DFT results

- gamma-TeO₂: HSE06+BSE index of refraction at 589 nm (excitons included) 2.413 [expt.: TeO2 (phase not stated): refractive index 2.35 (visible)]
- TiTaW₂ (Pmmm, orthorhombic): EAM (force field) bulk modulus B0 209 GPa
- Zr₃TiNb₂N₆ (C2/m, monoclinic): optB86b-vdW volume per atom 11 Å³/atom
- TiSnSe2Te2 (C2/m), on the lattice of HfSnSe2Te2: DFT (PBEsol) mean nearest-neighbor separation 2.693 Å, average Ti-site bond length (6 nearest neighbors) 2.654 Å